With r²SCAN+rVV10, we obtain for the etch step (*Ge)2(*GeH)Ge(OH) + HF(g) → (*Ge)2GeF(OH) + *GeH2 (HF breaking the Ge-Ge dimer bond) on OH/H-terminated Ge(100)-(2×1) (one of each per dimer, all OH on one side of the row) (at the Ge coordinated before reaction to one O (1.80 Å) and three Ge (2.44, 2.45, 2.51 Å), the 2.51 Å bond breaking, 1.28 nm² cell) (remark: this method missed its lab check on barriers) an E_act (adsorbed reactants → TS) of 1.75 eV, a saddle-point energy relative to the separated-reactant asymptote of 0.93 eV and a reverse activation energy of 1.52 eV.
With r²SCAN+rVV10, we obtain for the reaction O-H* + Ni(iPr-amd)2 → O-Ni(iPr-amd)* + HiPr-amd (first ligand exchange; iPr-amd = N,N'-diisopropylacetamidinato) on α-cristobalite SiO2(101) with 4.9 single Si-OH groups per nm² (surface cell area 1.63 nm²) (remark: this method missed its lab check on barriers; a spin crossing wasn't calculated; the path was followed in a higher electronic state; the saddle covers only part of the step) a barrier height referenced to the adsorbed state of 0.55 eV, a ΔETS with reactants at infinite separation as reference of -0.93 eV, a reverse activation energy from the adsorbed products of 0.76 eV and an overall energy barrier including desorption (largest rise from any state to a later one) of 1.28 eV.
With r²SCAN+rVV10, we obtain for the reaction H* + H* → H2(g) (recombinative desorption) at neighbouring atoms of two dimers in one row (Si-H and Si-H) on H-covered Si0.25Ge0.75(001)-2×1, strained to the lattice of Si (−3.0%) (2.36 nm² surface cell) (remark: this method missed its lab check on barriers; one random arrangement of the alloy) an Ea of 2.38 eV, a reverse activation energy relative to the adsorbed products of 0.04 eV and an overall energy barrier including desorption (largest rise from any state to a subsequent one) of 2.39 eV.
With RPBE//r²SCAN+rVV10, we obtain for the reaction Si-H* + Ta(NMe2)5 → Si-Ta(NMe2)4* + HNMe2 (ligand exchange on a hydrogen-ended surface) on H/Si(111) at a coverage of one H on each first-layer Si (1.15 nm² surface cell) (remark: not checked against measurements; a higher saddle may lie on the way) an E_act (adsorbed reactants → TS) of 1.88 eV, a saddle-point energy relative to the reactant asymptote of 2.34 eV, an Eb,rev (largest rise from a minimum to a transition state) of 0.83 eV and an overall energy barrier including desorption (largest rise from any state to a subsequent one) of 2.34 eV.
Calculations on the etch step (*N)2(*NH)SiCl + HF(g) + H2O(g) → (*N)2(*NH)SiF + HCl(g) + H2O(g) (HF replacing Cl, with H2O as the proton's relay) on β-Si3N4(0001) slab capped with 6.0 NH2/nm² and 6.0 NH/nm² (1.50 nm² supercell) with r²SCAN+rVV10 (remark: this method missed its lab check on barriers; a higher saddle may lie on the way) yield an E_act (adsorbed reactants → TS) of 1.92 eV.
With PBE0-D3(BJ) on r²SCAN+rVV10 geometries, we obtain for the reaction Hf-O + NH3 → Hf-NH2 + H-O of one molecule with one Hf-O bond in Hf2Si2O5N2 in non-crystalline form (single reaction site picked for a low TS: breaking bond 2.02 Å, first shell of attacked Hf 6 O, first shell of leaving O 2 Hf, angle at leaving atom 104°) (remark: barely checked against measurements; a learned potential made the glass; other bonds change too; probably about 0.2 eV too low, to judge by coupled cluster on molecules; the search is unsure in glasses with a metal; includes the molecule's move from another atom, where it may react more easily) an energy barrier relative to the most stable pre-reaction complex at the bond of 0.34 eV.
With RPBE//r²SCAN+rVV10, we obtain for the reaction N-AlMeCl* + NH2 → N-AlMe(NH2)* + Cl (ligand's substitution by a radical; following N-H* + AlMe2Cl → N-AlMeCl* + CH4; the grafted Al is bonded to one N and one NH2 of the surface) on AlN(10-10) with every surface Al capped by one NH2 and every surface N by one H (0.93 nm² surface cell) (remark: not checked against measurements) an E_act (adsorbed reactants → TS) of 0.74 eV, a saddle-point energy relative to the reactant asymptote of 0.73 eV, a reverse activation energy relative to the adsorbed products of 0.92 eV and an overall energy barrier including desorption (largest rise from any state to a subsequent one) of 0.97 eV.
Calculations on the reaction W-O + NH3 → W-NH2 + H-O of one molecule with one W-O bond in WO3 in non-crystalline form (single reaction site picked for a low TS: breaking bond 1.94 Å, first shell of attacked W 5 O, first shell of leaving O 2 W, angle at leaving atom 105°) with r²SCAN on r²SCAN+rVV10 geometries (remark: barely checked against measurements; a learned potential made the glass; other bonds change too; its cells are open ones, with large voids; probably about 0.2 eV too low, to judge by coupled cluster on molecules; the search is unsure in glasses with a metal) yield an energy barrier relative to the most stable pre-reaction complex at the bond of 1.14 eV.
With HSE06-D3(BJ)//r²SCAN+rVV10, we obtain for the ligand transfer F* + CCl4 → Cl* + CFCl3, which hands Cl to a top Hf atom (originally bonded to 5 F and 3 O) on fluorinated (-111) surface of monoclinic HfO2 with 18.3 F atoms per nm² (surface unit cell of 1.31 nm²) (remark: r2SCAN+rVV10 missed its lab check on barriers; a lower path may exist; the starting site has a lower form; the surface is metastable, as it has a lower form) an E(TS) − E(adsorbed state) of 1.16 eV, a saddle-point energy relative to the separated reactants of 0.65 eV and a reverse activation energy from the adsorbed products of 0.28 eV.